Calculated properties

Task: estimate the r²SCAN result for TiAlO3 (space group Pnma).
Answer: net magnetic moment 0.2 μB per atom

Task: estimate the GGA-PBEsol result for the (010) surface plane of FeCo2B (space group Pnma) (6.5 Å film).
Answer: net magnetic moment 1.2 μB per atom

Q: What does HSEsol give for a (100)-oriented slab of Pt4Ni5 (about 8 Å thick ({110} on the underlying cubic axes), with Co for the outermost Ni) (remark: doubtful: the cells may be in different spin or electronic states, so their differences needn't come from the stated change)?
A: The net magnetic moment is 0.9 μB per atom.

Q: What does HSE03 give for the (001) surface plane of VSiO3 (space group C2/c) (5.0 Å film) (remark: not the ground state)?
A: The net magnetic moment is 0.4 μB per atom.

Task: estimate the r²SCAN result for the (110) surface plane of PdNi3 (space group P4/mmm) (7.3 Å film).
Answer: net magnetic moment 0.7 μB per atom

Q: What does r2SCAN+rVV10 give for the (100) surface plane of Cs2NiCl5 (space group I4mm) (10.8 Å film)?
A: The net magnetic moment is 0.1 μB per atom.

Q: What does HISS give for Sc2Mn2PbSi (space group Imma)?
A: The net magnetic moment is 1.3 μB per atom.

Task: estimate the GGA-PBEsol result for the (001) surface plane of MnGaGe (space group I4/mmm) (5.7 Å film).
Answer: net magnetic moment 0.7 μB per atom